Calculated properties

Task: estimate the r2SCAN+rVV10 result for the (110) surface of MgZrN2 in I41/amd (14.1 Å film).
Answer: VBM depth below vacuum 4.04 eV

Task: estimate the N12-SX result for the (010) surface of AgInTe2 in Pna21 (4.5 Å film).
Answer: VBM depth below vacuum 5.70 eV

Q: What does DFT (PBEsol) give for the (010) surface of CsThS2F in P21/m (10.4 Å film)?
A: The VBM depth below vacuum is 4.43 eV.

Task: estimate the HISS result for a (001) film of MgAs2 (about 8 Å thick, with Sb for the outermost As).
Answer: VBM depth below vacuum 4.94 eV

Task: estimate the HSE06 hybrid DFT result for a Cs2TiClBr5(100) slab in I4mm, no. 107 (14.9 Å film).
Answer: VBM depth below vacuum 7.15 eV

Task: estimate the DFT-LDA result for the (010) surface of TiIrGe in Pnma (7.9 Å film).
Answer: VBM depth below vacuum 4.47 eV

Q: What does rVV10 give for a free-standing 2D crystal of HfP2O6F2 in P-3m1, no. 164 (2 layers)?
A: The VBM depth below vacuum is 8.10 eV.

Task: estimate the rVV10 result for a free-standing 2D crystal of ZrSHBr in R3m, no. 160 (2 layers) (remark: doubtful).
Answer: VBM depth below vacuum 6.86 eV

Task: estimate the r2SCAN meta-GGA result for the (100) surface of Cd4SnSe5 in I4/mmm (4.0 Å film).
Answer: VBM depth below vacuum 5.47 eV

Task: estimate the WC result for a free-standing 2D crystal of Ga2TeS.
Answer: VBM depth below vacuum 5.53 eV

Task: estimate the r2SCAN+D3(BJ) result for a sheet of Hf3S2SeTe3 in P31m (2 layers).
Answer: VBM depth below vacuum 4.86 eV

Task: estimate the DFT (PBEsol) result for the (100) surface plane of lithium zinc phosphate (LiZnPO4) in I-4, no. 82 (9.5 Å film).
Answer: VBM depth below vacuum 7.73 eV

Q: What does HSE06 hybrid DFT give for the (100) surface of CsH2I in Pmmn (10.8 Å film)?
A: The VBM depth below vacuum is 5.94 eV.

Task: estimate the WC result for a Ga2AlAsSe3(010) slab in Cm, no. 8 (5.8 Å film) (remark: doubtful: the cell's symmetry or starting geometry may have kept it from a lower structure).
Answer: VBM depth below vacuum 4.97 eV

Task: estimate the r2SCAN meta-GGA result for the (100) surface of Al5P3Sb2 in Imm2 (6.1 Å film).
Answer: VBM depth below vacuum 5.39 eV

Task: estimate the optB88-vdW result for a free-standing 2D crystal of PtTeSe4 in P-1, no. 2 (3 layers).
Answer: VBM depth below vacuum 5.22 eV